Compound  Space group  Case  Method  Remark  Result
complex formation equilibrium [In(H2O)6]³⁺ + C6H4O2²⁻ ⇄ [In(C6H4O2)(H2O)4]⁺ + 2 H2O in aqueous medium  -  ligand, in any protonation state: catecholate  LC-ωPBE-D3(BJ)/SMD//B3LYP-D4 with no outer waters  the same calculation in ωB97M-V/SMD missed its lab check; the method's mean absolute error on like measurements is 8.8 log units  base-10 logarithm of the binding constant K at 25 °C 39.2
InGaZnO4 in the amorphous state  -  In atom (bonded to 6 O at 2.11 to 2.41 Å), defect-free, quenched sample 3  HSE06 on r2SCAN geometries  such values missed their lab check, which had only other elements; a learned potential made the glass; the sign means little, as η is near 1  ¹¹⁵In quadrupole coupling C_Q (eQV_zz/h) -234 MHz
bare Ru(0001) surface  -  reaction HfCp(NMe2)3 → C11H22HfN3* + H* (by C-H scission; HfCp(NMe2)3 = (cyclopentadienyl)tris(dimethylamido)hafnium) at a full inhibitor layer of butanethiol (bound by BuSH → C4H9S* + ½ H2; 5.7 per nm²), less one molecule per cell,, 1.57 nm² cell  rev-vdW-DF2//r2SCAN+rVV10  not checked against measurements; a product has no bond to the surface, and might desorb  reaction energy from the separated reactants to the adsorbed products 0.55 eV
the reaction MoCp2* + H* → Mo(Cp)* + CpH* on Mo(110)  -  -  harmonic transition-state theory on optB88-vdW//rev-vdW-DF2  the same calculation in rev-vdW-DF2 missed its lab check on barriers; the saddle is only one stage's, and another may be higher; DFT didn't follow the whole path  log10(kf/s⁻¹) at 200 °C, per site at unit coverages -4.9; log10(kf/s⁻¹) at 300 °C, per site at unit coverages -1.8; log10(kf/s⁻¹) at 400 °C, per site at unit coverages 0.4; log10(k_rev/s⁻¹) at 300 °C, per site at unit coverages 4.5
reaction Sc(Me-amd)Cp2* + H* → Sc(Me-amd)(Cp)* + CpH* on Al/Sc-terminated Al3Sc(111)  -  Me-amd: N,N'-dimethylacetamidinate  rev-vdW-DF2  this method puts whole depositions too far uphill  ΔEr (each adsorbed species calculated separately) -0.29 eV
NH3/Ge(110):H, with each top-layer Ge bonded to a single H  -  coverage 0.74 per nm², intact  ωB97M-V//r2SCAN+rVV10  not checked against measurements  E_slab+ads − E_slab − E_ads,free -0.18 eV
vacant O site near the boundary between non-crystalline HfO2 and non-crystalline InGaZnO4  -  4.1 Å into the amorphous InGaZnO4 from interface 2, at a site bonded to 1 Ga + 3 In  TASK  one site in one model; shallow levels aren't counted; the defect moves or rebonds away from this site; a nearby site is lower; a lower state of another sort isn't counted; a lower structure may be missing  stable charge state q at EF = EV (amorphous InGaZnO4) 2 e; q at EF = E_CBM of amorphous InGaZnO4 0.00 e
Al7BN8  #8  C-for-B substitution, an ordered alloy  HSE06  this method missed its lab check on levels  emission FWHM at room temperature for hole capture in charge state 0 0.70 eV